{"compound": "BiPdMg4", "space_group": "C2/c, No. 15", "method": "HSE", "calculated E_g [eV]": 0.00}
{"compound": "In2La6C", "space_group": "Fm-3m, No. 225", "method": "r²SCAN", "cell length a [Å]": 10.34}
{"compound": "TbCu4In", "space_group": "F-43m", "system": "Zn substituting for Cu, 1 in 16", "method": "GGA-PBEsol", "cell length a [Å]": 7.157, "average nearest-neighbor distance at the 6-coordinate dopant site [Å]": 2.532, "ΔV_atom/V_atom [%]": 0.995}
{"compound": "(110) Rh2MnSc surface", "space_group": "Fm-3m, No. 225", "system": "6.5 Å film", "method": "r²SCAN", "magnetization M [Bohr magnetons per atom]": 1.18}
{"compound": "ordered AlP0.5As0.25Sb0.25", "space_group": "Amm2, No. 38", "system": "Se_As defect, 1 in 6", "method": "GAM", "remark": "doubtful", "substitution energy E_sub [eV]": 0.46}
{"compound": "monoclinic tungsten(VI) oxide", "space_group": "P21/c, No. 14", "system": "Ga_W defect (site 1 of 2), 1 in 8", "method": "GGA-PBEsol", "largest on-site spin moment [μB]": 0.621}
{"compound": "(10-10) Zn6Pd3La2 surface", "space_group": "P-62m, No. 189", "system": "13.2 Å film", "method": "PET-OMat-S (machine-learned potential)", "surface energy γ [J/m²]": 0.90}
{"compound": "LiBa3Ru2O9", "space_group": "P-3m1", "system": "neutral Li interstitial, 30-atom cell", "method": "vdW-DF3-opt1", "mean density of states in a window of roughly ±0.4 eV centred on E_F [states/eV per atom]": 0.577}
{"compound": "barium tungstate", "space_group": "C2/c, No. 15", "system": "Cd_W defect, 1 in 4", "method": "HSE", "remark": "doubtful: it includes the strain energy of another functional's geometry", "substitution energy E_sub [eV]": 12.61}
{"compound": "ScSbSe2Te", "system": "neutral Te_Sb defect (site 3 of 3) in a sheet, 30-atom cell", "method": "HSE", "remark": "doubtful", "total spin moment per cell [μB]": 0.000, "largest on-site spin moment [μB]": 0.000}
{"compound": "copper zinc germanium sulfide", "space_group": "C2, No. 5", "method": "GGA-PBEsol", "calculated E_g [eV]": 0.65, "lab value": "Cu2ZnGeS4 (wurtz-stannite, Pmn21): band gap = 2.25 eV (direct)"}
{"compound": "ordered Cs0.5K0.5O4Cl", "space_group": "R-3m, No. 166", "method": "r²SCAN", "volume [Å3/atom]": 16.9}